DFT results

Compound & System & Theory & Remark & Result \\
\hline
α-cristobalite SiO₂(101) surface with 4.9 single silanols/nm² & etch step (*O)Si(OH)3 + H2O(g) → *OH + Si(OH)4(g) (H2O breaking the last Si-O back bond; once the site has reacted with 2 H2O), 1.63 nm² surface cell & RPBE//r²SCAN+rVV10 & r2SCAN+rVV10 missed its lab check on barriers; a higher saddle may lie on the way & activation barrier (from the adsorbed state) 1.66 eV; transition-state energy (relative to the separated reactants) 1.25 eV; reverse barrier (from the adsorbed products) 1.49 eV \\
bare Si0.5Ge0.5(100), with buckled dimers (p(2×2)) & reaction GeH4 → GeH3* + H*, 1.22 nm² cell & rev-vdW-DF2//r²SCAN+rVV10 & r2SCAN+rVV10 missed its lab check on barriers; a lower path may exist; one random arrangement of the alloy & activation barrier (from the adsorbed state) 0.39 eV; transition-state energy (relative to the separated reactants) 0.02 eV \\
Si(111):H with one H per top Si & etch step (*Si)SiI3 + H(g) → *Si• + SiHI3(g) (H• breaking the last Si-Si back bond), 1.15 nm² surface cell & r²SCAN+rVV10 & this method missed its lab check on barriers; no saddle was found; semilocal DFT tends to lower or remove radicals' barriers; the barrier from the intact adsorbed state is unknown & activation barrier (from the start of the path) 0.00 eV; overall barrier (largest rise from any state to a later one, desorption included) 0.41 eV \\
H-covered 4H-SiC(0001) with bilayer steps & reaction SiHCl(g) + H* → SiH2Cl* (insertion in a surface bond) at a surface C atom at a step's edge, 2.62 nm² cell & RPBE//r²SCAN+rVV10 & not checked against measurements & activation barrier (from the adsorbed state) 1.67 eV; transition-state energy (relative to the separated reactants) 1.50 eV; reverse barrier 2.51 eV \\
Ge(100)(2×1)-Cl, one Cl atop each dimer atom & etch step (*Ge)GeCl3 → *GeCl + GeCl2(g) (GeCl2 leaving; once the site has reacted with 2 Cl2), 1.28 nm² surface cell & HSE06-D3(BJ)//r²SCAN+rVV10 & r2SCAN+rVV10 missed its lab check on barriers; includes the strain of a crowded layer & activation barrier 0.48 eV; reverse barrier (from the adsorbed products) 0.56 eV \\
hydroxylated monoclinic HfO2(-111), with 2.3 terminal OH and 2.3 bridging OH per nm² & reaction O-H* + SiMe3(NMe2) → O-SiMe3* + HNMe2 (first ligand exchange), 1.31 nm² cell & HSE06-D3(BJ)//r²SCAN+rVV10 & r2SCAN+rVV10 missed its lab check on barriers; other bonds change too; the barrier may be largely the molecule's release from another site & activation barrier (from the adsorbed state) 0.81 eV; transition-state energy (relative to the separated reactants) -0.51 eV; reverse barrier (from the adsorbed products) 1.14 eV; overall barrier (largest rise from any state to a later one, desorption included) 0.81 eV \\
amorphous Al2O3 with 7.2 F per nm² & reaction Ru(tmm)(CO)3 → Ru(tmm)(CO)2* + CO (Ru(tmm)(CO)3 = tricarbonyl(trimethylenemethane)ruthenium), 1.11 nm² cell & r²SCAN+rVV10 & this method missed its lab check on barriers; one patch of a glass that a learned potential made; the slab has a lower form & activation barrier (from the adsorbed state) 1.60 eV; transition-state energy (relative to the separated reactants) 0.49 eV \\
Pt(111) (clean surface) & reaction Hf(NEtMe)4 → Hf(NEtMe)3* + NEtMe* (Hf(NEtMe)4 = tetrakis(ethylmethylamido)hafnium), 1.07 nm² supercell & r²SCAN+rVV10 & this method missed its lab check on barriers; crowded by its periodic images; its electronic state is in doubt; the saddle may be that of another motion & activation barrier (from the adsorbed state) 0.67 eV; transition-state energy (relative to the separated reactants) -3.54 eV \\
β-Si3N4(0001) with 6.0 OH and 6.0 NH per nm² & reaction BuSH → SBu* + H* (by S-H scission, opening one of the surface's Si-N bonds; BuSH = butanethiol), 1.50 nm² cell & optB88-vdW//r²SCAN+rVV10 & r2SCAN+rVV10 missed its lab check on barriers; a higher saddle may lie on the way; a lower path may exist; the slab has a lower form & activation barrier (from the adsorbed state) 2.41 eV; transition-state energy (relative to the separated reactants) 1.70 eV \\
clean TiN (100) facet & reaction Mo(NtBu)2(NMe2)2 → Mo(NtBu)2(NMe2)* + NMe2* (Mo(NtBu)2(NMe2)2 = bis(tert-butylimido)bis(dimethylamido)molybdenum) at a full inhibitor layer of acetic acid (bound by AcOH → C2H3O2* + ½ H2; 5.6 per nm²), 1.78 nm² supercell & optB88-vdW//r²SCAN+rVV10 & not checked against measurements; a higher saddle may lie on the way; a surface atom is drawn up, over an unknown barrier; from a constrained structure, not a true saddle; its electronic state is in doubt; the inhibitors move aside, over an unknown barrier & activation barrier (from the adsorbed state) 3.52 eV \\
AlN(10-10) with adsorbed NH₂ (one per top Al) and H (one per top N) & reaction N-AlMe2* + N2H4 → N-AlMe(NHNH2)* + CH4 (co-reactant's ligand exchange; following N-H* + AlMe3 → N-AlMe2* + CH4; the grafted Al is bonded to one N and one NH2 of the surface), 0.93 nm² surface cell & RPBE//r²SCAN+rVV10 & r2SCAN+rVV10 missed its lab check on barriers; a higher saddle may lie on the way; the saddle covers only part of the step & activation barrier (from the adsorbed state) 1.52 eV; transition-state energy (relative to the separated reactants) 1.69 eV; reverse barrier (from the adsorbed products) 2.41 eV; overall barrier (largest rise from any state to a later one, desorption included) 1.69 eV \\